Simulation summary

Ti [P63/mmc], P trapped at a vacancy, P next to 12 Ti by r2SCAN → Bader charge of P -1.97 e, Bader volume of P 23.4 Å³
zinc-blende gallium phosphide, Sc_Ga, defect charge of 0 by r2SCAN → Bader charge of P (mean over 4 atoms 2.5 Å from the defect's centre) -1.03 e, Bader charge of Ga (mean over 11 atoms 3.9 Å from the defect's centre) 0.80 e, Bader charge of P (mean over 4 atoms 4.5 Å from the defect's centre) -0.80 e, Bader charge of Ga (one atom 5.4 Å from the defect's centre) 0.80 e